{"formula": "a-InGaZnO4 model prepared by cooling at 3 K/ps", "case": "Ga atom (bonded to 4 O; 3.87 Å from the defect) at an O vacancy (charge +2; the missing O was bonded to 1 In, 1 Ga and 1 Zn; nearest metals In at 2.1 Å, Ga at 2.4 Å, Zn at 2.7 Å, Ga at 3.6 Å and Ga at 3.7 Å)", "xc": "HSE06 on r²SCAN geometries", "remark": "such values missed their lab check; a learned potential made the glass; includes a lasting rearrangement of the glass; the sign means little, as η is near 1", "quadrupole interaction constant C_Q of the ⁷¹Ga nucleus [MHz]": -14.1}
{"formula": "amorphous In-Ga oxide (In:Ga = 1:2)", "case": "Ga atom (bonded to 5 O at 1.91 to 2.03 Å), defect-free, quenched sample 3", "xc": "LAK on r²SCAN geometries", "remark": "such values missed their lab check; a learned potential made the glass", "quadrupole interaction constant C_Q of the ⁷¹Ga nucleus [MHz]": 15.7}
{"formula": "non-crystalline Ga-Zn oxide of metal composition Ga:Zn = 2:1", "case": "Ga atom (neighbours O at 1.78, 1.85 and 1.86 Å; H at 1.57 Å; nearest metal Zn at 2.83 Å; 1.57 Å from the defect) at an O vacancy holding two H (charge 0; as two H on metals; the missing O was bonded to 2 Ga and 1 Zn; nearest metals Ga at 1.7 Å, Zn at 1.8 Å, Ga at 2.1 Å, Ga at 3.0 Å and Ga at 3.3 Å)", "xc": "r²SCAN", "remark": "such values missed their lab check; a learned potential made the glass", "quadrupole interaction constant C_Q of the ⁷¹Ga nucleus [MHz]": 15.2, "electric field gradient asymmetry parameter": 0.73}
{"formula": "amorphous Ga-Zn oxide (Ga:Zn = 5:1)", "case": "Ga atom (neighbours O at 1.81, 1.82 and 1.84 Å; H at 1.59 Å; nearest metal Ga at 3.04 Å; 1.59 Å from the defect) at an O vacancy holding two H (charge 0; as two H on metals; the missing O was bonded to 3 Ga; nearest metals Ga at 1.7 Å, Ga at 1.9 Å, Ga at 2.0 Å, Ga at 3.2 Å and Zn at 3.2 Å)", "xc": "HSE06 on r²SCAN geometries", "remark": "such values missed their lab check; a learned potential made the glass; includes a lasting rearrangement of the glass", "quadrupole interaction constant C_Q of the ⁷¹Ga nucleus [MHz]": 13.3, "electric field gradient asymmetry parameter": 0.79}
{"formula": "amorphous oxide with a metal composition of In:Ga:Zn = 1:4:1", "case": "Ga atom (bonded to 5 O; 3.64 Å from the defect) (the higher in coupling of 2 such) at interstitial H (charge +1; as a hydroxyl; nearest metals Ga at 2.4 Å, Ga at 2.4 Å, Ga at 2.8 Å, Zn at 2.9 Å and Ga at 3.0 Å)", "xc": "LAK on r²SCAN geometries", "remark": "such values missed their lab check; a learned potential made the glass", "quadrupole interaction constant C_Q of the ⁷¹Ga nucleus [MHz]": -7.6}
{"formula": "amorphous Ga-Zn oxide (Ga:Zn = 1:1)", "case": "Ga atom (bonded to 4 O at 1.79 to 1.93 Å), defect-free, quenched sample 4", "xc": "LAK on r²SCAN geometries", "remark": "such values missed their lab check; a learned potential made the glass", "quadrupole interaction constant C_Q of the ⁷¹Ga nucleus [MHz]": -25.6}
{"formula": "amorphous oxide with a metal composition of In:Ga:Zn = 2:3:1", "case": "Ga atom (bonded to 4 O; to 5 O without the defect; 2.17 Å from the defect) at an O vacancy (charge +2; the missing O was bonded to 1 In and 2 Ga; nearest metals Ga at 2.2 Å, In at 2.2 Å, Ga at 2.8 Å, Zn at 3.0 Å and In at 3.1 Å)", "xc": "HSE06 on r²SCAN geometries", "remark": "such values missed their lab check; a learned potential made the glass", "quadrupole interaction constant C_Q of the ⁷¹Ga nucleus [MHz]": 24.8}
{"formula": "non-crystalline In-Ga oxide of metal composition In:Ga = 1:5", "case": "Ga atom (bonded to 5 O at 1.88 to 1.98 Å) (the higher in coupling of 2 such), non-defective cell, melt-quench realization 7", "xc": "LAK on r²SCAN geometries", "remark": "such values missed their lab check; a learned potential made the glass", "quadrupole interaction constant C_Q of the ⁷¹Ga nucleus [MHz]": 19.0}
{"formula": "amorphous oxide with a metal composition of In:Ga:Zn = 1:3:2", "case": "Ga atom (bonded to 4 O; 2.65 Å from the defect) at interstitial H (charge -1; as H on metal; nearest metals Zn at 1.6 Å, Ga at 1.9 Å, Ga at 2.7 Å, Zn at 2.7 Å and Zn at 3.6 Å)", "xc": "LAK on r²SCAN geometries", "remark": "such values missed their lab check; a learned potential made the glass; usually not the lowest form at this charge", "quadrupole interaction constant C_Q of the ⁷¹Ga nucleus [MHz]": 15.9}
{"formula": "non-crystalline In-Ga oxide of metal composition In:Ga = 1:1", "case": "Ga atom (bonded to 4 O at 1.82 to 1.91 Å) (the 3rd highest in coupling of 3 such), non-defective cell, melt-quench realization 6", "xc": "r²SCAN with semicore states", "remark": "such values missed their lab check; a learned potential made the glass", "quadrupole interaction constant C_Q of the ⁷¹Ga nucleus [MHz]": -12.7}
{"formula": "amorphous In-Ga-Zn oxide (In:Ga:Zn = 1:2:1)", "case": "Ga atom (bonded to 4 O at 1.82 to 1.85 Å), defect-free, quenched sample 7", "xc": "LAK on r²SCAN geometries", "remark": "such values missed their lab check; a learned potential made the glass", "quadrupole interaction constant C_Q of the ⁷¹Ga nucleus [MHz]": -11.6}
{"formula": "non-crystalline Ga-Zn oxide of metal composition Ga:Zn = 1:5", "case": "Ga atom (bonded to 4 O at 1.82 to 1.95 Å), non-defective cell, melt-quench realization 3", "xc": "r²SCAN with semicore states", "remark": "such values missed their lab check; a learned potential made the glass", "quadrupole interaction constant C_Q of the ⁷¹Ga nucleus [MHz]": 24.2}
{"formula": "Ga2O3 with an amorphous structure", "case": "Ga atom (bonded to 4 O; 3.43 Å from the defect) (the higher in coupling of 2 such) at an O vacancy with one H 2.4 Å away (charge -1; as H on metal; the missing O was bonded to 4 Ga; the metals nearest to the vacant site are Ga at 1.2 Å, Ga at 1.5 Å, Ga at 3.2 Å, Ga at 3.4 Å and Ga at 3.4 Å)", "xc": "r²SCAN", "remark": "such values missed their lab check; a learned potential made the glass; metals trap two of the electrons", "quadrupole interaction constant C_Q of the ⁷¹Ga nucleus [MHz]": 9.6, "electric field gradient asymmetry parameter": 0.45}
{"formula": "non-crystalline In-Ga oxide of metal composition In:Ga = 2:1", "case": "Ga atom (neighbours O at 1.84, 1.88 and 1.92 Å; H at 1.53 Å; nearest metal In at 3.15 Å; 1.53 Å from the defect) at an O vacancy holding two H (charge 0; as two H on metals; the missing O was bonded to 1 In and 2 Ga; nearest metals Ga at 2.0 Å, Ga at 2.1 Å, In at 2.4 Å, In at 2.9 Å and Ga at 3.6 Å)", "xc": "r²SCAN", "remark": "such values missed their lab check; a learned potential made the glass", "quadrupole interaction constant C_Q of the ⁷¹Ga nucleus [MHz]": -28.0, "electric field gradient asymmetry parameter": 0.57}
{"formula": "amorphous oxide with a metal composition of In:Ga:Zn = 3:2:1", "case": "Ga atom (neighbours O at 1.82, 1.83, 1.84 and 1.93 Å; nearest metal In at 3.10 Å; 2.08 Å from the defect) at an O vacancy (charge +2; the missing O was bonded to 1 In, 1 Ga and 1 Zn; nearest metals Ga at 2.1 Å, Zn at 2.1 Å, In at 2.2 Å, Ga at 3.1 Å and Ga at 3.3 Å)", "xc": "r²SCAN", "remark": "such values missed their lab check; a learned potential made the glass", "quadrupole interaction constant C_Q of the ⁷¹Ga nucleus [MHz]": 28.6, "electric field gradient asymmetry parameter": 0.07}